Computed values

Crystal & Space group & Case & Functional & Remark & Result \\
\hline
B2 ruthenium monoaluminide & - & +1.6% equibiaxial strain in (110), other strain components zero & r²SCAN & - & D(E) averaged from about 0.2 eV below to about 0.2 eV above E$_{F}$ 0.784 states/eV per atom; average electron speed at the Fermi level 5.641 10⁵ m/s; strain energy 10.74 meV per atom; average in-plane stress (σ$_{xx}$ + σ$_{yy}$)/2 (tensile > 0) 7.725 GPa \\
platinum monocarbide & R-3m, rhombohedral & - & rev-vdW-DF2 & - & D(E) averaged from about 0.2 eV below to about 0.2 eV above E$_{F}$ 0.405 states/eV per atom; average electron speed at the Fermi level 6.948 10⁵ m/s \\
Au$_{2}$Cu$_{3}$NiSn$_{2}$ & Amm2, orthorhombic & - & r²SCAN & - & D(E) averaged from about 0.2 eV below to about 0.2 eV above E$_{F}$ 0.386 states/eV per atom; Hill shear modulus 23.71 GPa; Young's modulus E in the Hill approximation 66.71 GPa; Poisson's ratio (Voigt–Reuss–Hill average) 0.407; longitudinal sound velocity v$_{l}$ (polycrystalline) 3.594 km s⁻¹; polycrystalline shear wave velocity 1.426 km s⁻¹ \\
V$_{4}$WIr$_{5}$ & P4/mmm, tetragonal & - & GGA-PBEsol & - & D(E) averaged from about 0.2 eV below to about 0.2 eV above E$_{F}$ 0.977 states/eV per atom \\
NiCu$_{5}$ & Cmmm, orthorhombic & under an applied pressure of 5 GPa & AM05 & - & D(E) averaged from about 0.2 eV below to about 0.2 eV above E$_{F}$ 0.369 states/eV per atom \\
Cu$_{4}$SnO$_{5}$ & I4/m, tetragonal & - & vdW-DF-cx & - & D(E) averaged from about 0.2 eV below to about 0.2 eV above E$_{F}$ 0.538 states/eV per atom \\
MgGe$_{2}$ & I4/mmm, tetragonal & - & LDA (VWN) & - & D(E) averaged from about 0.2 eV below to about 0.2 eV above E$_{F}$ 0.443 states/eV per atom; average electron speed at the Fermi level 11.17 10⁵ m/s \\
CoPd5 & R32 & at 3 GPa & BLYP & - & D(E) averaged from about 0.2 eV below to about 0.2 eV above E$_{F}$ 1.299 states/eV per atom; DOS spin polarization near E$_{F}$ -67.66 %; largest local magnetic moment (spin contribution) 2.143 Bohr magnetons \\
ordered Al$_{0.5}$Ga$_{0.5}$ & Cmcm, orthorhombic & - & GGA-PBEsol & doubtful & D(E) averaged from about 0.2 eV below to about 0.2 eV above E$_{F}$ 0.527 states/eV per atom; average electron speed at the Fermi level 10.52 10⁵ m/s \\
Mn$_{2}$CoAl$_{3}$ & P4/mmm, tetragonal & - & GGA-PBEsol & - & D(E) averaged from about 0.2 eV below to about 0.2 eV above E$_{F}$ 0.470 states/eV per atom; DOS spin polarization near E$_{F}$ -28.45 %; Hill shear modulus 96.14 GPa; Young's modulus E in the Hill approximation 237.9 GPa; C11 311.4 GPa; C12 71.35 GPa \\
Mn$_{2}$Mo$_{3}$Pt$_{2}$Ni$_{3}$ & P4/mmm, tetragonal & cell parameters taken from Mn$_{2}$Fe$_{3}$Pt$_{2}$Ni$_{3}$ & v2-sregTM & - & D(E) averaged from about 0.2 eV below to about 0.2 eV above E$_{F}$ 0.855 states/eV per atom; DOS spin polarization near E$_{F}$ -9.52 %; largest local magnetic moment (spin contribution) 3.183 Bohr magnetons \\
AuAg$_{2}$Te$_{2}$ & C2/m, monoclinic & -1.2% (010) biaxial strain & HSE & - & D(E) averaged from about 0.2 eV below to about 0.2 eV above E$_{F}$ 0.119 states/eV per atom \\
L12 TiIr$_{3}$ & - & under an applied pressure of 4 GPa & WC & - & D(E) averaged from about 0.2 eV below to about 0.2 eV above E$_{F}$ 0.675 states/eV per atom; average electron speed at the Fermi level 4.896 10⁵ m/s \\
In$_{2}$Te & Cm, monoclinic & - & r²SCAN & doubtful & D(E) averaged from about 0.2 eV below to about 0.2 eV above E$_{F}$ 0.207 states/eV per atom \\
vanadium(IV) telluride & P6$_{3}$mc, hexagonal & +2.25% (0001) biaxial strain & BEEF-vdW & - & D(E) averaged from about 0.2 eV below to about 0.2 eV above E$_{F}$ 0.882 states/eV per atom; DOS spin polarization near E$_{F}$ 78.47 %; largest local magnetic moment (spin contribution) 1.419 Bohr magnetons; strain energy 5.601 meV per atom; average in-plane stress (σ$_{xx}$ + σ$_{yy}$)/2 (tensile > 0) 1.245 GPa \\
Mn$_{2}$FeAs & F-43m, cubic & +3% equibiaxial strain in (110), other strain components zero & BEEF-vdW & doubtful & D(E) averaged from about 0.2 eV below to about 0.2 eV above E$_{F}$ 0.719 states/eV per atom; average electron speed at the Fermi level 1.724 10⁵ m/s; DOS spin polarization near E$_{F}$ 97.02 %; largest local magnetic moment (spin contribution) 2.776 Bohr magnetons \\
Ca$_{6}$In$_{2}$O & Fm-3m, cubic & - & GGA-PBEsol & - & D(E) averaged from about 0.2 eV below to about 0.2 eV above E$_{F}$ 1.069 states/eV per atom \\
Y$_{3}$O$_{2}$ & R-3m, rhombohedral & - & r²SCAN & doubtful: the average over energy may be far from the value at the Fermi level itself, and can even change the other way & D(E) averaged from about 0.2 eV below to about 0.2 eV above E$_{F}$ 0.716 states/eV per atom \\
NbMoCu$_{3}$Al$_{3}$ & Pmm2, orthorhombic & - & HSE & - & D(E) averaged from about 0.2 eV below to about 0.2 eV above E$_{F}$ 0.334 states/eV per atom \\
Pd$_{6}$BBi$_{2}$ & Fm-3m, cubic & - & r²SCAN & - & D(E) averaged from about 0.2 eV below to about 0.2 eV above E$_{F}$ 0.462 states/eV per atom; Hill shear modulus 19.32 GPa; Young's modulus E in the Hill approximation 55.29 GPa; C11 162.0 GPa; C12 118.0 GPa; C44 17.73 GPa \\
WAg$_{2}$Ni$_{2}$ & C2/m, monoclinic & - & r²SCAN & - & D(E) averaged from about 0.2 eV below to about 0.2 eV above E$_{F}$ 0.368 states/eV per atom \\
ordered In$_{0.25}$Ga$_{0.25}$Al$_{0.5}$Sb & P222, orthorhombic & applied [010]–[100] shear of +3.38% & HSE & - & D(E) averaged from about 0.2 eV below to about 0.2 eV above E$_{F}$ 0.304 states/eV per atom \\
Co$_{4}$RuNi & P-6m2, hexagonal & - & vdW-DF & - & D(E) averaged from about 0.2 eV below to about 0.2 eV above E$_{F}$ 0.986 states/eV per atom; DOS spin polarization near E$_{F}$ -39.87 %; largest local magnetic moment (spin contribution) 1.630 Bohr magnetons \\
SrCd2Au2Al2 & R-3m & - & TPSS & - & D(E) averaged from about 0.2 eV below to about 0.2 eV above E$_{F}$ 0.416 states/eV per atom \\
AuSn$_{4}$InSb$_{4}$ & P2, monoclinic & under an applied pressure of 3 GPa & HSE & - & D(E) averaged from about 0.2 eV below to about 0.2 eV above E$_{F}$ 0.416 states/eV per atom \\
CuInOTe & P4/nmm, tetragonal & - & GGA-PBEsol & - & D(E) averaged from about 0.2 eV below to about 0.2 eV above E$_{F}$ 0.341 states/eV per atom; C11 109.6 GPa; C12 68.46 GPa; C13 35.49 GPa; C33 79.09 GPa; C44 -6.97 GPa \\
YbZn$_{2}$P$_{2}$ & P-3m1, trigonal & - & WC & doubtful: the average over energy may be far from the value at the Fermi level itself, and can even change the other way & D(E) averaged from about 0.2 eV below to about 0.2 eV above E$_{F}$ 1.066 states/eV per atom \\
PtNb$_{2}$Te$_{6}$ & C2/m, monoclinic & - & MS-B86bl & - & D(E) averaged from about 0.2 eV below to about 0.2 eV above E$_{F}$ 0.510 states/eV per atom \\
Co$_{2}$NiAl$_{5}$ & R-3m, rhombohedral & - & GGA-PBEsol & - & D(E) averaged from about 0.2 eV below to about 0.2 eV above E$_{F}$ 0.831 states/eV per atom; DOS spin polarization near E$_{F}$ -49.48 %; largest local magnetic moment (spin contribution) 1.269 Bohr magnetons \\
Mo$_{2}$Al$_{3}$ & I4/mmm, tetragonal & -2.4% (001) biaxial strain & GGA-PBEsol & - & D(E) averaged from about 0.2 eV below to about 0.2 eV above E$_{F}$ 0.615 states/eV per atom; average in-plane stress (σ$_{xx}$ + σ$_{yy}$)/2 (tensile > 0) -4.878 GPa \\
VSn$_{2}$ & I4/mcm, tetragonal & - & GGA-PBEsol & - & D(E) averaged from about 0.2 eV below to about 0.2 eV above E$_{F}$ 0.746 states/eV per atom; energy per atom referenced to the P6422 structure -174.5 meV per atom \\
TaPt$_{6}$Ge & P4/mmm, tetragonal & - & HSE & - & D(E) averaged from about 0.2 eV below to about 0.2 eV above E$_{F}$ 0.398 states/eV per atom \\